Al3 Ga1 In2 Sb6 (Pm), As(Sb) center (site 4 of 6), sublattice concentration 1/24 | PBEsol | substitutional energy: -0.4 eV
Cd5 Pb1 Se6 (R3), S(Se) center (site 2 of 4), sublattice concentration 1/24 | PBEsol+D3(BJ) (remark: doubtful: it includes the strain energy of another functional's geometry) | substitutional energy: -0.2 eV
As2 Ba2 Zn1 (C2/c), Ga(Zn) center, sublattice concentration 1/6 | r2SCAN (remark: doubtful: it includes the strain energy of another functional's geometry) | substitutional energy: 0.7 eV
Ga1 Ir1 V6 (Pm-3), Ge(Ga) center, sublattice concentration 1/4 | r2SCAN+rVV10 | substitutional energy: -0.4 eV
Br6 Cs2 Hg1 Pd1 (I4/mmm), S(Br) center (next to 1 Pd), sublattice concentration 1/24 | r2SCAN | substitutional energy: 2.0 eV
BaAgSb (P63/mmc), Cd substituting for Ag, 1 in 8 | r2SCAN | substitutional energy: 0.6 eV
Co7 Ge6 Zr4 (Im-3m), Ag(Zr) center, sublattice concentration 1/8 | PBEsol | substitutional energy: 3.0 eV
Cu1 Sc2 Si3 (Fmmm), Pt(Cu) center, sublattice concentration 1/6 | HSE06 | substitutional energy: -1.7 eV
Ag1 Pd6 Pt1 (Fm-3m), Cd(Pd) center, sublattice concentration 1/24 | PBEsol | substitutional energy: -1.0 eV
Au7 Bi1 (Fm-3m), Sn(Bi) center, sublattice concentration 1/4 | PBEsol (remark: doubtful) | substitutional energy: -0.8 eV
C15 TiCo2 (Fd-3m), Cu substituting for Ti, 1 in 8 | r2SCAN+SOC | substitutional energy: 1.3 eV
Mo1 P1 (P3m1), F(P) center, sublattice concentration 1/18 | HSE06 | substitutional energy: 1.6 eV